Computed values

Q: What does SevenNet-0 (machine-learned potential) give for the Al$_{\mathrm{Ga}}^{0}$ defect in Al1 Ga1 In2 O6 [P$\bar{6}$m2] (relative to the pure elements, supercell of 40 atoms)?
A: The defect formation energy is -2.8 eV.

Q: What does PET-OMat-S+D3(BJ) (machine-learned potential) give for the In$_{\mathrm{Ga}}^{0}$ defect (site 1 of 3) in ordered In$_{0.25}$Ga$_{0.75}$Se [P3m1] (relative to the pure elements, supercell of 32 atoms)?
A: The defect formation energy is 0.1 eV.

Q: What does r2SCAN+D3(BJ) give for the V$_{\mathrm{Te}}^{0}$ defect (6-fold site) in Sb$_{2}$Te$_{3}$ (antimony telluride) [R$\bar{3}$m] (35-atom simulation cell, Sb-rich chemical potentials) (remark: doubtful: it includes the strain energy of another functional's geometry)?
A: The defect formation energy is 1.5 eV.

Task: estimate the PBE result for the V$_{\mathrm{Ga}}^{0}$ defect in Al1 As3 Ga2 [I$\bar{4}$m2] (relative to the pure elements, supercell of 54 atoms).
Answer: defect formation energy 3.2 eV

Task: estimate the PBE result for the V$_{\mathrm{Sc}}^{0}$ defect (site 3 of 3) in Al1 N3 Sc2 [P2/m] (relative to the pure elements, supercell of 24 atoms).
Answer: defect formation energy 9.4 eV

Q: What does r²SCAN give for the V$_{\mathrm{C}}^{0}$ defect (next to 4 Hf and 2 Ti) in C1 Hf1 N1 Ti1 [I$\bar{4}$m2] (relative to the pure elements, supercell of 32 atoms)?
A: The defect formation energy is 2.2 eV.

Task: estimate the PET-OMAD-S (machine-learned potential) result for the V$_{\mathrm{Pt}}^{0}$ defect in orthorhombic platinum silicide [Pnma] (32-atom simulation cell, Si-rich chemical potentials).
Answer: defect formation energy 0.5 eV

Q: What does PBEsol give for the V$_{\mathrm{W}}^{0}$ defect (next to 8 Mo) in Mo3 W4 [I4/mmm] (35-atom simulation cell, W-rich chemical potentials) (remark: doubtful)?
A: The defect formation energy is 3.1 eV.

Task: estimate the PBE+D3(BJ) result for the As$_{\mathrm{Al}}^{0}$ defect (next to 1 As and 3 Bi) in Al2 As1 Bi1 [P3m1] (relative to the pure elements, supercell of 36 atoms) (remark: doubtful: it includes the strain energy of another functional's geometry).
Answer: defect formation energy 1.1 eV

Task: estimate the PET-OMat-S (machine-learned potential) result for the V$_{\mathrm{Si}}^{0}$ defect in Ge3 N8 Si2 Zr1 [R$\bar{3}$m] (relative to the pure elements, supercell of 28 atoms).
Answer: defect formation energy 9.2 eV

Task: estimate the LAK result for a neutral H vacancy in CaGaGeH [P3m1] (36-atom cell, from the pure elements) (remark: doubtful: it includes the strain energy of another functional's geometry).
Answer: defect formation energy 0.5 eV

Task: estimate the MACE-MPA-0 (machine-learned potential) result for the V$_{\mathrm{O}}^{0}$ defect (6-fold site) in Ba2 O6 Pb1 Ti1 [P4mm] (relative to the pure elements, supercell of 40 atoms).
Answer: defect formation energy 2.1 eV

Q: What does PET-MAD-S 1.6 (machine-learned potential) give for the V$_{\mathrm{C}}^{0}$ defect (next to 4 Hf and 2 Zr) in ordered Hf$_{0.5}$Zr$_{0.5}$C [Pmmn] (relative to the pure elements, supercell of 32 atoms)?
A: The defect formation energy is 1.2 eV.

Q: What does r²SCAN give for the V$_{\mathrm{Al}}^{0}$ defect (site 1 of 2) in Al2 Ga1 In1 O6 [R3] (relative to the pure elements, supercell of 40 atoms)?
A: The defect formation energy is 12.4 eV.

Task: estimate the PET-OMat-S+D3(BJ) (machine-learned potential) result for the Al$_{\mathrm{Ga}}^{0}$ defect (site 2 of 2) in ordered Ga$_{0.5}$Al$_{0.5}$P [Cm] (relative to the pure elements, supercell of 32 atoms).
Answer: defect formation energy -0.4 eV

Q: What does LAK give for the V$_{\mathrm{P}}^{0}$ defect in Al1 As2 In2 P1 [Cm] (relative to the pure elements, supercell of 30 atoms) (remark: doubtful: it includes the strain energy of another functional's geometry)?
A: The defect formation energy is 3.4 eV.

Q: What does MACE-MPA-0 (machine-learned potential) give for the V$_{\mathrm{Nb}}^{0}$ defect in B4 Nb1 Ti1 [P6/mmm] (relative to the pure elements, supercell of 24 atoms)?
A: The defect formation energy is 4.0 eV.

Q: What does r²SCAN give for the V$_{\mathrm{S}}^{0}$ defect (next to 1 Cd, 2 Mg and 1 Zn) in Cd2 Mg1 S3 Te1 Zn1 [Pm] (relative to the pure elements, supercell of 32 atoms)?
A: The defect formation energy is 3.8 eV.

Task: estimate the PBEsol result for the Rb$_{\mathrm{i}}^{0}$ defect in ordered Cs$_{0.25}$Rb$_{0.75}$H [Pm$\bar{3}$m] (relative to the pure elements, supercell of 32 atoms).
Answer: defect formation energy 2.0 eV

Task: estimate the r2SCAN+D4 result for the V$_{\mathrm{N}}^{0}$ defect in Ba3 N1 [P$\bar{3}$1m] (24-atom simulation cell, Ba-rich chemical potentials) (remark: doubtful: it includes the strain energy of another functional's geometry).
Answer: defect formation energy 0.5 eV

Q: What does LDA give for the V$_{\mathrm{F}}^{0}$ defect in Li$_{3}$FeF$_{6}$ (lithium hexafluoroferrate) [P$\bar{3}$1m] (relative to the pure elements, supercell of 30 atoms) (remark: doubtful)?
A: The defect formation energy is 3.7 eV.

Q: What does PBE give for a neutral S vacancy in Zn3CS [R32] (30-atom cell, from the pure elements)?
A: The defect formation energy is 2.9 eV.

Q: What does PBE+D3 give for the V$_{\mathrm{In}}^{0}$ defect (site 3 of 4) in ordered InP$_{0.75}$Sb$_{0.25}$ [P3m1] (relative to the pure elements, supercell of 32 atoms) (remark: doubtful: it includes the strain energy of another functional's geometry)?
A: The defect formation energy is 3.5 eV.

Q: What does PBE give for the V$_{\mathrm{Ge}}^{0}$ defect (site 11 of 11) in Ge11 Si1 [P1] (24-atom simulation cell, Si-rich chemical potentials) (remark: doubtful)?
A: The defect formation energy is 2.2 eV.